Relaxed structures from a DFT study of In on As's site near the interface of HfO2 on In-terminated InAs(001)

They can include metastable forms and reference structures, such as a clean host or a free molecule. Learned potentials proposed many of the starting structures, and made any amorphous part.

A periodic cell (As39H2Hf42In49O95, charge -1, net moment 1 μB), relaxed in r2SCAN:
227
Lattice="12.2171 0 0 0 12.2171 0 -0.5656 0.4822 28.2393" pbc="T T T"
O 1.12 0.685 0.071
In 5.713 3.426 0.129
In 9.622 5.864 0.16
In 0.295 2.618 0.534
In 9.354 11.926 0.48
In 2.884 6.551 0.713
In 2.966 12.219 0.952
As 10.845 7.818 1.508
In 7.541 4.807 1.627
As 1.433 4.649 1.846
As 7.425 10.803 1.827
As 10.523 1.602 1.886
As 4.637 8.041 1.875
As 4.677 1.636 1.985
As 1.338 10.583 2.105
In 9.065 9.113 3.084
In 12.053 6.233 3.274
In 3.049 3.154 3.371
In 8.959 3.204 3.437
In 5.987 6.285 3.42
In 12.044 12.266 3.448
In 6.085 0.104 3.522
In 2.995 9.207 3.565
As 10.46 10.687 4.836
As 1.414 1.651 4.865
As 10.59 4.704 4.891
As 4.438 4.753 4.944
As 1.386 7.64 4.935
As 7.574 7.801 4.88
As 7.571 1.627 5.045
As 4.506 10.814 5.016
In 2.91 0.14 6.429
In -0.088 3.18 6.404
In 5.973 3.201 6.435
In 9.046 6.23 6.393
In 12.068 9.249 6.366
In 2.887 6.181 6.511
In 6.057 9.286 6.474
In 9.063 12.23 6.471
As 10.601 1.616 7.912
As 7.482 4.756 7.945
As 10.555 7.748 7.947
As 4.46 7.754 7.945
As 1.404 10.763 7.908
As 4.399 1.698 7.959
As 1.335 4.71 8.044
As 7.54 10.779 8.07
In 9.057 3.197 9.358
In -0.129 12.268 9.423
In 5.913 12.352 9.434
In 2.888 3.202 9.522
In -0.17 6.292 9.546
In 5.946 6.255 9.502
In 2.933 9.264 9.476
In 9.062 9.2 9.556
As 7.494 1.7 10.836
As 1.313 1.635 10.951
As 4.348 4.813 11.043
As 10.442 4.769 10.99
As 10.691 10.681 11.022
As 4.459 10.787 10.998
As 7.45 7.744 11.091
As 1.374 7.825 11.085
In 8.974 12.235 12.206
In 6.03 3.293 12.339
In 11.956 3.174 12.404
In 2.866 12.327 12.406
In 8.953 6.239 12.642
In 5.991 9.335 12.635
In 2.824 6.314 12.671
In 0.014 9.344 12.802
As 4.522 1.67 13.686
As 10.224 1.691 13.739
As 1.26 4.577 14.036
As 7.756 10.786 13.97
As 7.345 4.692 14.163
As 10.594 7.651 14.188
As 4.302 7.962 14.194
As 1.52 11.072 14.266
In 6.03 12.355 15.126
In 3.111 3.161 15.249
In 11.813 0.443 15.32
In 8.518 2.725 15.503
In 11.534 5.538 15.513
In 5.595 6.108 15.501
In 9.427 9.398 15.768
In 3.217 9.739 15.947
O 11.063 10.805 16.025
O 10.069 4.148 16.121
O 3.908 4.926 16.061
O 5.145 10.824 16.215
O 6.679 1.708 16.452
O 2.719 1.709 16.618
O -0.154 2.031 16.777
H 8.168 9.321 16.944
O 9.419 1.71 17.18
O 1.538 9.268 17.303
O 10.864 8.378 17.542
O 5.588 6.371 17.648
O 8.411 6.557 17.619
O 11.771 5.386 17.681
Hf -0.279 10.145 17.73
Hf 10.692 3.244 17.825
O 4.094 9.086 17.811
Hf 1.436 1.714 18.022
Hf 3.839 5.319 18.071
Hf 5.65 10.396 18.172
Hf 5.812 1.845 18.276
O 4.673 3.394 18.288
O 0.761 11.966 18.273
O 2.25 3.947 18.542
Hf 10.215 6.739 18.476
O 7.502 11.422 18.508
O 4.872 12.318 18.486
O 10.09 10.909 18.588
O 2.261 6.567 18.695
Hf 9.055 0.511 18.793
Hf 7.065 6.838 18.972
O 6.871 8.91 18.984
O 9.724 4.621 19.141
Hf 2.537 8.706 19.083
O 0.085 3.115 19.201
O 7.532 2.048 19.264
Hf 0.736 5.19 19.438
O 10.002 2.149 19.635
O 2.572 1.325 19.675
O 0.427 9.637 19.665
Hf 8.608 9.977 19.708
O 2.857 10.626 19.747
O 8.998 7.798 19.826
O 11.73 6.894 19.945
O 4.33 5.146 20.044
O 7.197 5.084 20.031
Hf 3.427 3.249 20.242
O 4.276 7.953 20.176
O 5.29 10.488 20.226
Hf 8.452 3.518 20.317
O 5.013 1.932 20.41
Hf 1.179 11.52 20.412
Hf 4.196 12.162 20.456
O 11.693 12.553 20.552
O 8.975 11.866 20.713
O 2.1 4.942 20.986
Hf 11.512 2.405 21.098
O 1.791 7.893 21.116
O 10.183 9.559 21.224
Hf -0.111 8.439 21.262
O -0.333 4.581 21.392
Hf 3.411 6.547 21.408
O 6.823 7.32 21.389
Hf 5.577 8.939 21.473
O 7.629 9.784 21.66
O 1.205 2.56 21.806
O 2.596 12.207 21.821
O 5.769 12.378 21.884
O 6.941 3.316 21.993
O 9.703 3.255 21.98
O 8.805 5.859 22.037
Hf 8.827 7.973 22.002
Hf 10.529 11.538 22.075
Hf 6.801 5.337 22.207
O 0.352 10.474 22.151
O 3.697 2.948 22.272
O 4.903 5.601 22.499
Hf 5.475 1.986 22.581
O 10.809 7.445 22.607
O 11.17 1.196 22.694
Hf 10.499 5.119 22.816
O 4.222 8.052 22.773
Hf 1.343 4.533 22.883
Hf 2.267 1.49 23.23
O 5.537 10.137 23.185
Hf 7.119 11.434 23.169
O 2.656 5.94 23.319
O 8.994 12.309 23.347
O 0.011 5.673 23.873
O 8.577 8.142 23.927
O 4.063 1.088 24.039
Hf 9.825 1.949 23.984
O 10.788 10.662 24.04
O 6.674 1.1 24.075
O 11.04 3.548 24.167
O 0.929 0.444 24.316
O 1.8 3.21 24.289
O 6.73 5.438 24.251
Hf 4.492 6.228 24.415
Hf 0.681 10.608 24.358
Hf 4.234 9.316 24.544
O 9.752 5.778 24.634
O 2.684 10.612 24.633
O 0.319 8.598 24.666
Hf 10.52 7.863 24.776
O 8.386 3.067 24.852
O 7.737 10.595 24.936
O 5.696 7.875 25.103
O 3.122 7.713 25.229
O 10.619 0.945 25.519
O 4.047 4.675 25.508
Hf 8.057 4.944 25.726
Hf 9.574 11.223 25.681
Hf 11.435 4.839 25.786
Hf 7.435 8.632 25.837
Hf 6.989 1.852 25.939
O 9.673 9.17 26.039
O 4.978 10.556 25.961
Hf 3.882 12.328 25.961
Hf 1.294 7.368 26.05
Hf 2.45 3.704 26.244
O 1.232 5.341 26.227
Hf 0.341 0.992 26.299
O 2.367 1.504 26.291
O 11.434 6.878 26.264
O 0.243 11.115 26.329
O 8.051 6.81 26.538
O 8.215 0.536 26.683
O 5.246 1.319 26.655
O 0.086 3.116 26.65
O 6.806 3.701 26.792
O 9.826 4.713 27.051
H 2.941 6.631 27.357
O 6.887 9.223 27.566
O 1.073 8.434 27.703
O 10.136 11.214 27.678
O 3.502 11.548 27.838
O 3.124 3.836 28.035
In -0.368 9.999 28.185
In 5.206 10.231 28.191

A periodic cell (As39H2Hf42In49O95, charge +3, net moment 1 μB), relaxed in r2SCAN:
227
Lattice="12.2171 0 0 0 12.2171 0 -0.5656 0.4822 28.2393" pbc="T T T"
In 0.346 9.695 0.059
In 0.554 2.513 0.433
In 8.992 4.212 0.411
In 3.048 0.343 0.584
In 9.439 11.94 0.57
In 2.764 6.611 0.76
As 4.668 8.049 1.741
As 10.867 8.062 1.693
As 1.3 4.739 1.84
As 7.456 10.825 1.8
As 10.804 1.526 1.862
As 4.758 1.844 1.89
As 1.661 10.824 2.024
In 9.25 3.235 3.18
In 9.126 9.334 3.247
In 3.028 3.301 3.269
In 12.041 6.286 3.337
In 6.153 0.242 3.415
In 3.121 9.329 3.524
In 0.034 12.245 3.495
In 5.785 6.629 3.604
As 1.523 1.746 4.843
As 7.682 1.828 4.823
As 4.479 4.796 4.896
As 10.564 4.767 4.868
As 1.445 7.776 4.855
As 7.653 7.869 4.886
As 10.573 10.824 4.907
As 4.613 10.949 4.953
In 2.996 0.226 6.419
In 9.123 0.228 6.405
In -0.042 3.24 6.364
In 6.081 3.276 6.383
In 9.064 6.265 6.446
In -0.063 9.316 6.404
In 2.923 6.304 6.466
In 6.11 9.405 6.472
As 10.66 1.727 7.913
As 4.506 1.775 7.909
As 4.513 7.85 7.903
As 10.612 7.801 7.923
As 1.484 10.854 7.895
As 1.389 4.79 7.971
As 7.512 4.807 7.963
As 7.635 10.911 7.988
In 5.985 0.195 9.419
In 9.112 3.273 9.39
In -0.079 12.336 9.408
In 2.954 3.274 9.458
In -0.116 6.339 9.532
In 5.974 6.339 9.491
In 2.994 9.341 9.469
In 9.12 9.295 9.512
As 7.544 1.757 10.838
As 1.389 1.704 10.904
As 10.511 4.828 11.003
As 4.399 4.864 11.009
As 1.435 7.875 11.046
As 10.746 10.744 11.001
As 4.532 10.847 10.986
As 7.512 7.819 11.052
In 9.036 12.299 12.195
In 6.056 3.332 12.337
In -0.184 3.21 12.393
In 2.924 12.388 12.379
In 2.867 6.349 12.631
In 8.995 6.305 12.633
In 6.035 9.361 12.627
In 0.075 9.381 12.769
As 4.537 1.734 13.708
As 10.292 1.741 13.735
As 7.76 10.877 13.948
As 1.342 4.612 14.035
As 7.344 4.756 14.163
As 10.663 7.694 14.159
As 4.334 7.97 14.187
As 1.594 11.098 14.23
In 6.022 12.407 15.154
In 11.884 0.447 15.274
In 3.129 3.186 15.318
In 8.577 2.824 15.469
In 11.619 5.582 15.489
In 5.54 6.097 15.539
In 9.444 9.509 15.607
In 3.246 9.724 15.939
O 11.152 10.802 15.98
O 10.177 4.175 16.104
O 5.148 10.842 16.225
O 3.929 4.886 16.299
O 6.617 1.743 16.516
O 2.869 1.777 16.768
O -0.087 1.976 16.812
H 8.397 9.343 16.951
O 9.412 1.786 17.153
O 1.602 9.237 17.303
O 8.535 6.552 17.499
O 10.999 8.343 17.572
O -0.347 5.349 17.691
O 5.614 6.379 17.69
Hf -0.234 10.111 17.685
Hf 10.762 3.243 17.8
O 4.13 9.054 17.839
Hf 1.489 1.666 18.08
Hf 5.672 10.38 18.149
Hf 5.804 1.805 18.325
Hf 3.975 5.273 18.267
O 0.848 11.922 18.31
Hf 10.307 6.698 18.407
O 7.523 11.437 18.445
O 10.148 10.926 18.512
O 4.774 3.425 18.625
O 4.886 12.272 18.581
Hf 9.063 0.518 18.717
O 2.371 3.928 18.759
O 2.341 6.502 18.777
Hf 7.19 6.891 18.837
O 6.997 8.929 18.754
O 9.755 4.594 19.13
Hf 2.573 8.649 19.077
O 0.144 3.09 19.213
O 7.527 1.993 19.302
Hf 0.795 5.161 19.469
O 10.032 2.125 19.626
Hf 8.681 9.96 19.586
O 0.445 9.584 19.663
O 2.59 1.259 19.761
O 7.182 5.056 19.846
O 9.073 7.748 19.778
O 2.889 10.539 19.811
O 11.737 6.808 19.963
O 4.251 7.851 20.237
Hf 8.45 3.514 20.27
O 5.347 10.364 20.256
Hf 3.401 3.146 20.442
Hf 1.2 11.458 20.403
Hf 4.204 12.035 20.522
O 4.976 1.799 20.59
O 4.534 5.12 20.564
O 9.012 11.806 20.601
O 11.734 12.528 20.573
Hf 11.52 2.374 21.087
O 2.091 5.003 21.105
O 6.826 7.332 21.06
O 1.706 7.819 21.189
Hf -0.181 8.384 21.212
O 10.169 9.52 21.186
O -0.376 4.496 21.457
Hf 5.518 8.862 21.53
Hf 3.325 6.626 21.611
O 7.629 9.737 21.588
O 1.306 2.555 21.803
Hf 6.418 5.344 21.766
O 6.824 3.357 21.942
Hf 8.719 7.899 21.897
O 2.581 12.139 21.873
O 9.624 3.209 21.955
Hf 10.53 11.504 21.994
O 5.678 12.18 22.041
O 8.535 5.75 22.077
O 0.317 10.415 22.157
O 3.762 2.97 22.477
Hf 5.501 1.909 22.646
O 10.653 7.348 22.575
O 3.786 8.711 22.64
O 11.156 1.218 22.698
O 5.09 6.525 22.739
Hf 10.369 5.095 22.779
Hf 1.293 4.463 22.935
Hf 7.197 11.357 23.062
O 8.973 12.318 23.078
Hf 2.28 1.403 23.267
O 2.848 5.647 23.476
O 5.964 9.71 23.533
Hf 9.636 1.934 23.823
O -0.06 5.626 23.866
O 8.383 8.123 23.888
O 4.083 0.951 24.031
O 10.668 10.478 24.013
O 6.799 1.096 24.079
O 10.85 3.563 24.136
O 0.869 12.529 24.21
Hf 0.602 10.497 24.279
O 1.7 3.104 24.361
O 6.358 5.12 24.487
O 0.248 8.499 24.638
Hf 4.044 9.183 24.552
O 9.597 5.81 24.662
Hf 4.512 6.019 24.71
Hf 10.432 7.845 24.714
O 8.317 3.063 24.913
O 2.604 10.564 24.874
O 7.875 10.835 24.927
O 2.988 7.593 25.225
O 5.499 7.726 25.232
Hf 7.106 9.01 25.319
O 10.47 0.889 25.384
Hf 7.969 4.944 25.651
Hf 11.306 4.764 25.78
Hf 9.719 11.202 25.808
O 5.133 10.428 25.913
Hf 3.93 12.221 25.922
Hf 7.056 1.779 26.01
Hf 0.216 0.939 26.113
O 4.002 4.519 26.111
Hf 1.154 7.301 26.095
O 9.396 8.964 26.073
O 2.326 1.299 26.197
O 11.306 6.843 26.227
O -0.14 11.039 26.178
Hf 2.224 3.543 26.314
O 1.112 5.254 26.27
O -0.014 2.99 26.49
O 5.237 1.354 26.576
O 8.257 0.478 26.797
O 9.778 4.399 27.02
O 7.029 3.6 27.111
O 7.88 6.303 27.186
O 7.014 9.117 27.345
H 2.785 6.574 27.41
O 0.978 8.455 27.702
O 10.058 11.007 27.806
O 3.639 11.559 27.825
In 8.719 8.083 27.971
O 0.382 0.882 28.084
In 5.069 4.03 28.082
O 2.112 3.094 28.218
In 5.328 10.218 28.15

A periodic cell (As39H2Hf42In49O95, charge +1, net moment 1 μB), relaxed in r2SCAN:
227
Lattice="12.2171 0 0 0 12.2171 0 -0.5656 0.4822 28.2393" pbc="T T T"
In 5.125 2.349 0.395
In 0.974 2.642 0.431
In 8.374 6.776 0.428
In 9.452 12.179 0.424
In 7.265 4.109 0.798
In 2.783 6.641 0.77
In 2.693 11.733 0.938
As 10.521 7.839 1.552
As 10.834 1.769 1.689
As 7.468 11.004 1.739
As 4.558 8.173 1.835
As 1.347 4.784 1.926
As 0.949 10.246 2.05
As 4.044 1.189 2.397
In 9.016 3.089 3.132
In 9.044 9.358 3.149
In 11.807 6.26 3.275
In 12.013 12.271 3.358
In 2.813 3.246 3.522
In 5.695 6.638 3.594
In 2.831 9.255 3.586
In 6.023 12.229 3.582
As 10.382 4.658 4.81
As 1.275 1.631 4.933
As 7.541 1.688 4.889
As 4.457 4.746 4.915
As 1.273 7.6 4.903
As 7.581 7.87 4.862
As 10.454 10.796 4.889
As 4.423 10.75 5.067
In 6.004 3.192 6.43
In 11.955 3.172 6.399
In 8.97 6.216 6.402
In 12.025 9.252 6.376
In 2.858 0.152 6.453
In 2.812 6.178 6.491
In 5.972 9.241 6.534
In 8.978 12.311 6.451
As 4.379 1.719 7.925
As 10.499 7.745 7.92
As 1.355 10.767 7.911
As 10.493 1.633 7.953
As 1.254 4.686 7.987
As 7.43 4.768 7.968
As 4.379 7.713 7.965
As 7.486 10.796 8.026
In 9.001 3.227 9.418
In -0.185 12.273 9.425
In 5.871 12.358 9.43
In 2.839 3.208 9.493
In 5.882 6.246 9.538
In 12.014 6.299 9.528
In 9.018 9.218 9.534
In 2.88 9.271 9.491
As 7.445 1.695 10.848
As 1.28 1.639 10.929
As 4.29 4.797 11.048
As 10.428 4.789 11
As 10.649 10.68 11.011
As 4.428 10.789 10.986
As 1.332 7.821 11.082
As 7.416 7.756 11.072
In 8.941 12.235 12.213
In 11.946 3.183 12.409
In 5.984 3.286 12.353
In 2.836 12.333 12.396
In 8.929 6.264 12.642
In 5.973 9.348 12.634
In 2.791 6.322 12.681
In -0.012 9.354 12.806
As 4.493 1.657 13.694
As 10.222 1.686 13.728
As 1.253 4.578 14.045
As 7.747 10.776 13.978
As 7.336 4.693 14.144
As 10.576 7.663 14.19
As 4.295 7.962 14.188
As 1.516 11.068 14.261
In 6.025 12.353 15.121
In 11.818 0.449 15.317
In 3.114 3.174 15.259
In 8.534 2.738 15.493
In 11.535 5.56 15.514
In 5.607 6.118 15.5
In 9.444 9.399 15.801
In 3.243 9.738 15.954
O 11.079 10.81 16.034
O 10.084 4.156 16.117
O 3.931 4.927 16.073
O 5.154 10.828 16.234
O 6.693 1.715 16.434
O 2.771 1.728 16.647
O -0.121 2.029 16.776
H 8.17 9.349 16.96
O 9.443 1.719 17.166
O 1.579 9.281 17.309
O 8.435 6.588 17.646
O 10.883 8.391 17.558
O 11.793 5.402 17.683
O 5.627 6.377 17.651
Hf -0.247 10.153 17.731
Hf 10.721 3.249 17.814
O 4.14 9.069 17.824
Hf 1.468 1.723 18.031
Hf 3.881 5.334 18.078
Hf 5.679 10.397 18.188
Hf 5.839 1.844 18.258
O 4.717 3.405 18.318
O 0.798 11.972 18.279
Hf 10.24 6.751 18.5
O 7.528 11.431 18.514
O 4.904 12.318 18.5
O 2.295 3.953 18.556
O 10.121 10.924 18.598
O 2.302 6.579 18.689
Hf 9.079 0.525 18.777
Hf 7.087 6.856 18.994
O 6.908 8.923 19.02
O 9.745 4.628 19.132
Hf 2.584 8.709 19.088
O 7.554 2.062 19.244
O 0.119 3.125 19.188
Hf 0.778 5.2 19.423
O 10.033 2.153 19.626
O 2.6 1.32 19.694
O 0.48 9.649 19.659
Hf 8.64 10.002 19.725
O 2.917 10.628 19.753
O 9.027 7.81 19.873
O 11.768 6.901 19.952
O 7.241 5.126 20.081
O 4.369 5.164 20.058
Hf 3.487 3.262 20.236
O 4.338 7.959 20.215
Hf 8.462 3.537 20.295
O 5.349 10.502 20.26
O 5.056 1.931 20.431
Hf 1.238 11.537 20.393
Hf 4.252 12.169 20.469
O 11.754 0.351 20.576
O 9.008 11.896 20.716
O 2.15 4.964 20.985
Hf 11.536 2.425 21.085
O 1.838 7.891 21.125
Hf -0.059 8.456 21.248
O 10.222 9.584 21.215
O -0.281 4.582 21.364
Hf 3.464 6.558 21.436
O 6.874 7.362 21.494
Hf 5.618 8.96 21.52
O 7.674 9.823 21.715
O 1.226 2.546 21.831
O 2.662 12.196 21.841
O 5.837 12.394 21.921
O 6.975 3.33 22.021
O 9.712 3.313 21.954
Hf 8.872 8.026 22.029
O 8.859 5.93 22.077
O 0.419 10.471 22.136
Hf 10.561 11.564 22.054
O 3.73 2.956 22.285
Hf 6.888 5.354 22.3
O 4.98 5.648 22.515
Hf 5.517 2.01 22.596
O 10.866 7.494 22.617
O 11.102 1.242 22.668
Hf 10.563 5.155 22.779
O 4.226 8.109 22.819
Hf 1.406 4.525 22.852
Hf 2.309 1.466 23.227
Hf 7.138 11.476 23.229
O 5.595 10.148 23.265
O 2.749 5.895 23.369
O 9.016 12.296 23.401
O 0.086 5.67 23.82
Hf 9.763 2.02 23.942
O 8.673 8.207 24.014
O 10.836 10.628 23.975
O 4.122 1.1 24.058
O 11.035 3.567 24.121
O 0.891 0.424 24.214
O 6.672 1.112 24.168
O 1.823 3.195 24.28
O 6.76 5.47 24.322
Hf 0.725 10.598 24.3
Hf 4.595 6.193 24.453
O 9.85 5.849 24.607
O 0.454 8.582 24.642
Hf 4.259 9.325 24.581
O 8.296 3.145 24.788
Hf 10.654 7.867 24.769
O 2.754 10.687 24.753
O 7.825 10.6 25.031
O 5.772 7.904 25.087
O 3.242 7.697 25.311
O 10.599 1.01 25.473
O 4.161 4.651 25.611
Hf 9.679 11.291 25.611
Hf 11.526 4.806 25.744
Hf 7.473 8.648 25.73
Hf 8.312 5.016 25.812
Hf 6.993 2.038 25.988
O 5.108 10.565 26.02
Hf 3.942 12.354 25.954
O 2.384 1.401 26.142
Hf 2.514 3.677 26.137
Hf 1.378 7.345 26.051
O 9.987 9.231 26.123
Hf 0.336 0.98 26.198
O 1.359 5.32 26.189
O 11.557 6.846 26.225
O 0.104 11.104 26.221
O 0.218 3.076 26.544
O 8.146 6.899 26.556
O 8.168 0.697 26.675
O 5.159 1.588 26.789
O 9.94 4.506 26.855
O 7.157 3.813 27.043
H 2.924 6.608 27.477
O 10.04 11.295 27.643
O 1.018 8.44 27.685
O 6.918 8.967 27.667
O 3.574 11.573 27.842
In 11.486 9.739 27.885
O 2.603 3.441 28.102
O 0.583 1.051 28.208
In 5.321 10.279 28.189

A periodic cell (As39H2Hf42In49O95, charge +4), relaxed in HSE06:
227
Lattice="12.2171 0 0 0 12.2171 0 -0.5656 0.4822 28.2393" pbc="T T T"
In 0.315 9.676 0.095
In 0.501 2.453 0.446
In 9.014 4.17 0.524
In 2.999 0.314 0.618
In 9.461 11.912 0.588
In 2.736 6.624 0.773
As 4.654 8.051 1.738
As 10.838 8.065 1.711
As 1.255 4.745 1.806
As 7.464 10.811 1.793
As 10.785 1.505 1.907
As 4.731 1.895 1.888
As 1.638 10.816 2.039
In 9.265 3.235 3.25
In 2.987 3.402 3.268
In 12.046 6.302 3.341
In 9.136 9.352 3.277
In 6.197 0.266 3.365
In 3.134 9.349 3.527
In 0.048 12.258 3.524
In 5.787 6.679 3.626
As 1.555 1.771 4.83
As 7.675 1.832 4.834
As 1.458 7.794 4.846
As 4.495 4.824 4.89
As 10.592 4.787 4.886
As 7.663 7.894 4.902
As 10.586 10.841 4.924
As 4.633 10.996 4.911
In 9.133 0.245 6.413
In 3.025 0.251 6.407
In -0.009 3.259 6.367
In 6.086 3.296 6.386
In -0.042 9.329 6.405
In 2.937 6.333 6.462
In 9.081 6.284 6.45
In 6.118 9.453 6.454
As 4.525 1.793 7.904
As 10.678 1.752 7.898
As 10.632 7.819 7.915
As 4.535 7.884 7.881
As 1.508 10.881 7.873
As 1.416 4.814 7.961
As 7.528 4.825 7.951
As 7.647 10.932 7.982
In 6.01 0.22 9.412
In 2.983 3.304 9.444
In 9.133 3.297 9.378
In 3.018 9.373 9.447
In -0.056 12.362 9.386
In -0.098 6.353 9.517
In 5.996 6.371 9.469
In 9.142 9.318 9.493
As 7.567 1.784 10.825
As 1.414 1.734 10.872
As 10.534 4.846 10.989
As 4.433 4.89 10.986
As 7.545 7.837 11.028
As 1.462 7.894 11.009
As 10.767 10.77 10.972
As 4.555 10.872 10.967
In 9.064 12.326 12.166
In 6.075 3.351 12.322
In 2.947 12.425 12.342
In -0.145 3.238 12.367
In 9.023 6.327 12.614
In 2.897 6.378 12.591
In 6.069 9.381 12.587
In 0.095 9.388 12.72
As 10.355 1.742 13.703
As 4.543 1.768 13.689
As 7.769 10.921 13.913
As 1.379 4.647 14.001
As 7.369 4.774 14.14
As 10.695 7.718 14.134
As 4.38 7.982 14.142
As 1.613 11.111 14.165
In 6.039 12.458 15.128
In -0.293 0.434 15.247
In 3.131 3.205 15.308
In 8.684 2.885 15.406
In 11.683 5.623 15.472
In 5.551 6.103 15.514
In 9.459 9.562 15.528
In 3.295 9.773 15.839
O 11.195 10.8 15.979
O 10.266 4.199 16.072
O 5.165 10.891 16.19
O 3.938 4.909 16.277
O 6.598 1.75 16.508
O 2.797 1.801 16.736
O -0.106 1.914 16.836
H 8.47 9.345 16.908
O 9.401 1.853 17.139
O 1.649 9.304 17.218
O 8.572 6.571 17.472
O 11.055 8.335 17.598
O -0.313 5.358 17.693
O 5.623 6.411 17.66
Hf -0.212 10.101 17.677
Hf 10.807 3.26 17.779
O 4.194 9.078 17.756
Hf 1.477 1.625 18.093
Hf 5.723 10.434 18.104
Hf 3.972 5.312 18.241
Hf 5.834 1.85 18.313
Hf 10.336 6.695 18.398
O 7.567 11.448 18.405
O 0.858 11.889 18.367
O 10.187 10.926 18.505
O 4.928 12.312 18.549
O 4.786 3.47 18.612
Hf 9.093 0.538 18.683
O 2.395 4.002 18.745
O 7.022 8.955 18.72
O 2.337 6.572 18.801
Hf 7.219 6.917 18.783
Hf 2.657 8.707 18.94
O 9.782 4.595 19.103
O 0.179 3.096 19.215
O 7.564 2.003 19.288
Hf 0.826 5.184 19.486
O 10.066 2.13 19.606
Hf 8.711 9.97 19.569
O 2.659 1.35 19.741
O 0.574 9.466 19.682
O 7.204 5.059 19.767
O 9.063 7.74 19.774
O 2.915 10.585 19.751
O 11.738 6.79 19.962
Hf 8.489 3.531 20.23
O 5.349 10.396 20.205
O 4.128 7.914 20.302
Hf 3.443 3.187 20.396
Hf 1.193 11.363 20.441
O 4.542 5.18 20.516
Hf 4.206 12.084 20.473
O 5.028 1.827 20.572
O 9.039 11.81 20.558
O 11.781 12.515 20.61
O 6.756 7.359 21.039
Hf 11.53 2.372 21.09
O 2.127 4.955 21.127
O 10.144 9.511 21.2
Hf -0.195 8.321 21.251
O -0.398 4.499 21.486
Hf 5.5 8.918 21.499
Hf 6.375 5.334 21.641
O 7.604 9.747 21.578
Hf 3.311 6.627 21.717
O 1.521 7.571 21.671
O 2.576 12.137 21.836
O 1.248 2.553 21.854
O 9.602 3.208 21.944
Hf 8.682 7.893 21.886
O 6.79 3.39 21.965
O 8.501 5.753 22.043
Hf 10.515 11.502 21.987
O 5.644 12.181 22.036
O 0.298 10.374 22.16
O 3.737 2.919 22.441
Hf 5.483 1.911 22.633
O 10.598 7.324 22.596
O 11.116 1.216 22.695
O 3.832 8.604 22.69
Hf 10.325 5.086 22.795
O 5.09 6.314 22.841
Hf 1.263 4.469 22.95
O 8.93 12.323 23.028
Hf 7.169 11.354 23.054
Hf 2.26 1.4 23.248
O 5.936 9.718 23.528
O 2.83 5.584 23.574
Hf 9.608 1.926 23.802
O -0.126 5.596 23.908
O 8.357 8.119 23.881
O 4.064 0.954 24.05
O 10.657 10.508 24.004
O 6.773 1.073 24.083
O 10.779 3.555 24.155
O 0.855 12.506 24.201
Hf 0.562 10.48 24.284
O 1.676 3.089 24.368
Hf 4.032 9.155 24.587
O 9.526 5.785 24.703
Hf 10.384 7.8 24.729
O 0.184 8.499 24.691
O 6.276 5.057 24.85
Hf 4.499 5.975 24.81
O 2.603 10.58 24.896
O 7.868 10.827 24.911
O 8.299 3.019 24.988
O 5.475 7.729 25.233
O 2.956 7.596 25.285
Hf 7.096 9.009 25.305
O 10.426 0.867 25.371
Hf 11.26 4.751 25.797
Hf 7.972 4.898 25.805
Hf 9.712 11.173 25.815
O 5.105 10.439 25.926
Hf 3.854 12.193 25.899
Hf 7.093 1.715 25.991
Hf 0.175 0.911 26.102
Hf 1.106 7.297 26.119
O 9.345 8.935 26.076
O 2.283 1.274 26.198
O -0.173 11.027 26.172
Hf 2.115 3.526 26.334
O 3.955 4.407 26.284
O 1.059 5.246 26.296
O 11.259 6.817 26.251
O -0.061 2.97 26.5
O 5.193 1.462 26.577
O 8.244 12.628 26.82
O 9.751 4.363 27.079
O 7.016 3.48 27.247
O 6.984 9.089 27.335
O 7.873 6.238 27.358
H 2.744 6.559 27.43
O 0.938 8.45 27.725
In 4.972 3.26 27.81
O 10.057 10.982 27.814
O 3.681 11.624 27.838
In 8.675 8.079 28.002
O 0.329 0.844 28.069
O 2.049 3.012 28.236
In 5.321 10.209 28.157
